First-principles data

According to r2SCAN, of the electrons alone, at long wavelengths, Ac2Ge3O9 [I23, cubic] has a refractive index n of 1.957 and a birefringence magnitude of 0.000.
According to r2SCAN, of the electrons alone, at long wavelengths, CsNaPbF6 [F-43m, cubic] has a refractive index n of 1.443 and a birefringence magnitude of 0.000.
According to r2SCAN, of the electrons alone, at long wavelengths, V2MoO8 [Pmmn, orthorhombic] has a refractive index n of 2.348 and a birefringence magnitude of 0.612.
At the r2SCAN, of the electrons alone, at long wavelengths level, CaMgMo2O8 [P-3m1, trigonal] shows a refractive index n of 1.751 and a birefringence magnitude of 0.123.
According to r2SCAN, of the electrons alone, at long wavelengths, RbLuZnF6 [F-43m, cubic] has a refractive index n of 1.468 and a birefringence magnitude of 0.000.
At the r2SCAN, of the electrons alone, at long wavelengths level, KNaB2O4 [R3, rhombohedral] shows a refractive index n of 1.530 and a birefringence magnitude of 0.103.
At the r2SCAN, of the electrons alone, at long wavelengths level, Mg2WRe2O12 [C2/c, monoclinic] shows a refractive index n of 1.586 and a birefringence magnitude of 0.022.
At the r2SCAN, of the electrons alone, at long wavelengths level, zinc(II) selenocyanate (Zn(SeCN)2) [P212121, orthorhombic] shows a refractive index n of 1.749 and a birefringence magnitude of 0.304.